Calculated properties

| Formula | Space group | Case | Theory | Result |
|---|---|---|---|---|
| Ta2TiSiC4 | P3m1 | +2% biaxial strain in the (10-10) plane | vdW-DF-C09 | DOS within ~0.2 eV of E_F 0.492 states/eV per atom |
| MnPtS2 | R-3m | - | MVS | DOS within ~0.2 eV of E_F 0.506 states/eV per atom; Fermi velocity averaged over the Fermi surface 4.815 10⁵ m/s; spin polarization near E_F 6.62 %; maximum site-projected spin moment 2.914 μB |